Computed values

At the r2SCAN+rVV10 level, RbEu2Br5 (I4/mcm) (remark: without LO-TO splitting) shows a highest phonon wavenumber at q = 0 (without LO–TO splitting) of 152 1/cm.